{"formula": "Al1 C2 Cl1 Sc2", "sg": "No. 160", "xc": "HSE06 hybrid DFT", "calculated smallest valence-to-conduction band separation at the same k-point [eV]": 1.65}
{"formula": "Ca3 Li4 N6 V2", "sg": "No. 12", "xc": "HSE06 hybrid DFT", "calculated smallest valence-to-conduction band separation at the same k-point [eV]": 1.33}
{"formula": "LiMgBO3 (lithium magnesium borate)", "sg": "No. 8", "xc": "r2SCAN meta-GGA", "calculated smallest valence-to-conduction band separation at the same k-point [eV]": 5.60}
{"formula": "As1 Cl1 O4 Th1", "sg": "No. 63", "xc": "HSE06 hybrid DFT", "calculated smallest valence-to-conduction band separation at the same k-point [eV]": 5.54}
{"formula": "O5 Pb2 Rb2", "sg": "No. 12", "xc": "HSE06 hybrid DFT", "calculated smallest valence-to-conduction band separation at the same k-point [eV]": 1.83}
{"formula": "Mn2 Ni1 Se3", "sg": "No. 193", "xc": "HSE06 hybrid DFT", "calculated smallest valence-to-conduction band separation at the same k-point [eV]": 1.73}
{"formula": "As5 Br21 Pd3", "sg": "No. 2", "xc": "HSE06 hybrid DFT", "calculated smallest valence-to-conduction band separation at the same k-point [eV]": 2.49}
{"formula": "monoclinic potassium tetrafluoroargentate(II)", "xc": "HSE06 hybrid DFT", "calculated smallest valence-to-conduction band separation at the same k-point [eV]": 3.48}